DFT results

Formula; Symmetry; System; Method; Remark; E_form [eV per atom]; observed
K2CaTiO4; #25; -; vdW-DF-C09; doubtful: it includes the strain energy of another functional's geometry; -2.65; -
K2Zn3P2I2; #46; -; PET-OMAD-S (machine-learned potential); doubtful; -0.62; -
ZrHf3O8; P2/m; -; TPSS; doubtful: it includes the strain energy of another functional's geometry; -3.52; -
Lu2MgSnO6; #123; -; MACE-MPA-0 (machine-learned potential); -; -2.48; -
InB3N4; #156; -; PBE; -; -0.20; -
CaZrTa2O8; #5; -; PBE; doubtful: it includes the strain energy of another functional's geometry; -3.13; -
H2SiMoO6; #148; -; PBE; -; -1.46; -
HfW2VO8; P-4m2; -; LAK; doubtful: it includes the strain energy of another functional's geometry; -2.63; -
RbInSiO4; #173; -; PBE; -; -2.16; -
KBiHf2O6; Amm2; -; PBE; doubtful: it includes the strain energy of another functional's geometry; -2.72; -
BiMnO3; R3; -; PBE; not the ground state; -1.39; -
Hf2Pb3C3Sn2; R3m; -; AM05; -; 0.99; -
SnGeO2; -; isolated sheet; rev-vdW-DF2; -; -1.28; -
HfW2N3; I4/mmm; -; r2SCAN; doubtful; -0.49; -
cubic zirconium(IV) oxide; #225; -; PBE; -; -3.32; ZrO2 (phase not stated): formation enthalpy = -1098 kJ/mol (298.15 K)
Li2AgIn; #225; -; rVV10; -; -0.27; -
BaSnSO6; #216; -; PBEsol; -; -1.29; -
LaYAlScO6; #146; -; PBE; -; -3.23; -
NaLiTi4O8; F-43m; -; AM05; doubtful: it includes the strain energy of another functional's geometry; -2.95; -
GaB3N2P2; Imm2; -; PBE+D3(BJ); -; -0.04; -
BiTaSe4; #187; -; PET-OMAD-S (machine-learned potential); doubtful: it includes the strain energy of another functional's geometry; -0.34; -
GeSiS2Se2; #1; P1-ordered, unlike-pair fraction 58%; optB88-vdW; doubtful: it includes the strain energy of another functional's geometry; -0.42; -
wolframite-type scandium orthotantalate; -; -; PBE; -; -3.24; -
Y2PtPdBi2; #160; -; RPBE; -; -0.98; -